Simulation summary

Compound, Symmetry, Case, Method, Remark, Calculated smallest valence-to-conduction band gap at the same k-point [eV], experiment
B1 zinc oxide, -, "(001)-oriented surface, 6.4 Å film", PW91, -, 2.281, bulk ZnO (P63mc): band gap 3.3 eV (298 K)
In2AlPSb2, Imm2, "(010) surface, 8.8 Å film", DFT-PBEsol, -, 0.381, -
lithium calcium silicate, I-42m, "(100)-oriented surface, 12.6 Å film", HSE06@PBE, doubtful: the cell may not be fully relaxed, 5.554, -
HfSiTe4, Cmc21, "(110) surface, 3.8 Å film", hybrid DFT (HSE06), -, 2.206, -
MgZnSe2, R3m, "(11-20) surface, 6.1 Å film", hybrid DFT (HSE06), -, 3.290, -
high-temperature clinoenstatite (magnesium metasilicate), C2/c, "(001)-oriented surface, 4.9 Å film", HSE06@PBE, -, 5.139, "bulk MgSiO3 (enstatite, Pbca): band gap 8.8 eV (300 K, normal-incidence specular reflectance)"
alpha-lithium aluminate, -, "(11-20)-oriented surface, 5.6 Å film", DFT-PBEsol, -, 3.516, -
SnGeSeTe, Pmc2_1, "2D form, 1 layer", HSE06@PBE, -, 1.312, -
indium gallium aluminum arsenide (InGaAlAs3), Cm, "(010)-oriented surface, 4.2 Å film", HSE06@PBE, -, 2.464, -
GaN, -, "(10-10) film, about 8 Å thick, with B for the outermost Ga", PBE0@PBE, -, 4.029, -
BiTlSeTe, R3m, "(11-20)-oriented surface, 6.6 Å film", optB88-vdW, -, 0.352, -
Tl3Cl2I, P-6m2, "(11-20)-oriented surface, 4.6 Å film", PBE0@PBE, -, 4.494, -
indium gallium phosphide (InGaP2), P3m1, "(11-20)-oriented surface, 10.0 Å film", WC, -, 1.456, "bulk Ga0.5In0.5P (alloy, F-43m): band gap 1.9 eV (298 K, direct, disordered, lattice-matched to GaAs, spectroscopic ellipsometry)"
hafnium tin oxide (HfSnO4), Cmmm, -, DFT (r2SCAN), -, 3.054, -
Zn2SSe, P3m1, "(11-20)-oriented surface, 3.9 Å film", HSE06@PBE, -, 3.932, -
rosiaite-type strontium metaantimonate, -, "(10-11)-oriented surface, 3.5 Å film", HSE06@PBE, -, 3.738, -